compound & system & theory & remark & result \\
\hline
hydroxylated monoclinic HfO2(001), with 7.6 bridging OH per nm² & ordered monolayer of the aminosilane C22H49NSi (O-H* + R-SiMe2(NMe2) → O-SiMe2R* + HNMe2, R = octadecyl), 2.53 molecules per nm², 2 per cell & BEEF-vdW on rev-vdW-DF2 geometries & not checked against measurements & reaction energy per molecule relative to the uncoated surface and gas-phase molecules (negative = favorable) -1.75 eV \\
bare (110) surface of NiAl & ordered monolayer of the sulfonic acid C8H18O3S (R-SO3H → RSO3* + ½ H2, R = octyl), Γ = 4.33 molecules nm⁻², 1/cell & rev-vdW-DF2 & not checked against measurements & reaction energy per molecule relative to the uncoated surface and gas-phase molecules (negative = favorable) -2.42 eV; monolayer formation energy per unit area from the uncoated surface and the gas (negative if favourable) -10.5 eV/nm²; bare-surface work function Φ$_0$ 4.97 eV \\
bare Ir(111) substrate & ordered monolayer of the carboxylic acid C7HF5O2 (R-COOH → RCOO* + ½ H2, R = pentafluorophenyl), Γ = 2.62 molecules nm⁻², 1/cell & r²SCAN+rVV10 on rev-vdW-DF2 geometries & not checked against measurements; a thicker slab probably binds a little more strongly & reaction energy per molecule relative to the uncoated surface and gas-phase molecules (negative = favorable) -1.35 eV \\
bare rutile TiO2(110) & ordered monolayer of the carboxylic acid C8H8O2 (R-COOH → RCOO* + H*, R = benzyl, H* on a surface anion), 3.49 molecules per nm², 2 per cell & rev-vdW-DF2 & not checked against measurements; sensitive to the slab's thickness & reaction energy per molecule relative to the uncoated surface and gas-phase molecules (negative = favorable) -2.01 eV; monolayer formation energy per unit area from the uncoated surface and the gas (negative if favourable) -7.0 eV/nm² \\
bare AlN(10-10) & ordered monolayer of the thiol C6H5F9S (R-SH → RS* + H*, R = 1H,1H,2H,2H-perfluorohexyl, H* on a surface anion), 2.59 molecules per nm², 2 per cell & rev-vdW-DF2 & not checked against measurements & reaction energy per molecule relative to the uncoated surface and gas-phase molecules (negative = favorable) -3.48 eV; monolayer formation energy per unit area from the uncoated surface and the gas (negative if favourable) -9.0 eV/nm² \\
bare rutile SnO2(110) & ordered monolayer of the sulfonic acid C10H5F17O3S (R-SO3H → RSO3* + H*, R = 1H,1H,2H,2H-perfluorodecyl, H* on a surface anion), 2.33 molecules per nm², 1 per cell & rev-vdW-DF2 & not checked against measurements; sensitive to the slab's thickness & reaction energy per molecule relative to the uncoated surface and gas-phase molecules (negative = favorable) -3.63 eV; monolayer formation energy per unit area from the uncoated surface and the gas (negative if favourable) -8.5 eV/nm² \\
bare rutile GeO$_2$(110) & ordered monolayer of the thiol C10H5F17S (R-SH → RS* + H*, R = 1H,1H,2H,2H-perfluorodecyl, H* on a surface anion), Γ = 2.8 molecules nm⁻², 1/cell & rev-vdW-DF2 & not checked against measurements; sensitive to the slab's thickness & reaction energy per molecule relative to the uncoated surface and gas-phase molecules (negative = favorable) -2.18 eV; monolayer formation energy per unit area from the uncoated surface and the gas (negative if favourable) -6.1 eV/nm² \\
bare Pd(111) substrate & ordered monolayer of the carboxylic acid C9H18O2 (R-COOH → RCOO* + ½ H2, R = octyl), Γ = 3.81 molecules nm⁻², 1/cell & BEEF-vdW on rev-vdW-DF2 geometries & not checked against measurements; r2SCAN+rVV10's magnetism here may be an artefact & reaction energy per molecule relative to the uncoated surface and gas-phase molecules (negative = favorable) -0.50 eV; bare-surface work function Φ$_0$ 5.47 eV \\